We ran DFT (PBEsol) on Sc<sub>3</sub>As<sub>2</sub>S in Immm, no. 71 (at p = 5 GPa) and found that its density of states within about 0.2 eV of the Fermi level is 0.279 states/eV per atom.
We ran hybrid DFT (HSE06) on yttrium nickel borocarbide in I4/mmm, no. 139 (+2.4% (100) biaxial strain, out-of-plane dimension fixed) and found that its density of states within about 0.2 eV of the Fermi level is 0.434 states/eV per atom.